First-principles data

r2SCAN on HSE06 geometries run on diamond cubic Si [Fd-3m], Zr in an interstitial position, charge 0, spin 1, about C3v symmetry, nucleus: Si with 4 Si at 2.31 to 2.47 Å and 1 Zr at 2.53 Å, 2.53 Å from the atom with the most spin, mean of 3 alike (remark: the ground state is unsure; not fully relaxed; the isotropic part lacks core polarization) finished: isotropic ²⁹Si hyperfine coupling a = -4.40 MHz, axial ²⁹Si hyperfine coupling b (A∥ = a + 2b) = -1.29 MHz